IrGe4 (space group P3121), (0001) surface, ending in half a plane of Ge over Ge by DFT (r2SCAN) => direction-averaged surface stress (tensile positive) 1.0 N/m
Ni3Pb2S2 (space group R-3m), (01-12) surface, ending in half a plane of NiPb2 over S by DFT (r2SCAN) => direction-averaged surface stress (tensile positive) 0.9 N/m
Y3Pd20P6 (111) (space group Fm-3m), 3 Pd termination above 3 Pd and 3 P by DFT (r2SCAN) => direction-averaged surface stress (tensile positive) 1.5 N/m
Sn5S6 (space group C2/m), (110) surface, ending in S over Sn and S by r2SCAN+rVV10 => direction-averaged surface stress (tensile positive) -0.3 N/m
Ca2CoRhSn4 (space group Amm2), (010) surface, ending in Ca2CoRhSn4 over Ca2CoRhSn4 by DFT (r2SCAN) => direction-averaged surface stress (tensile positive) 1.5 N/m
YCo2RhSi2 (space group Imma), (110) surface, ending in half a plane of Rh over Si by DFT (r2SCAN) => direction-averaged surface stress (tensile positive) 2.0 N/m
NiB (101) (space group I41/amd), Ni termination above B and Ni by DFT (r2SCAN) => direction-averaged surface stress (tensile positive) 1.5 N/m
GdNiP (10-14) (space group P63/mmc), NiP termination above 2 Gd by DFT (r2SCAN) => direction-averaged surface stress (tensile positive) 0.7 N/m
Y2Pt3CuSi4 (112) (space group P-4m2), PtSi termination above Y2PtCuSi2 by DFT (r2SCAN) => direction-averaged surface stress (tensile positive) 1.8 N/m
Ho2CdGe2 (space group P4/mbm), (100) surface, ending in half a plane of Cd over Ge by DFT (r2SCAN) => direction-averaged surface stress (tensile positive) 0.6 N/m
Ca3MgTe4 (111) (space group P4/mmm), a half-occupied layer of MgTe termination above CaTe by r2SCAN+rVV10 => direction-averaged surface stress (tensile positive) 0.6 N/m
VO2 (001) (space group Pbca), O termination above O and V by DFT (r2SCAN) => direction-averaged surface stress (tensile positive) -0.1 N/m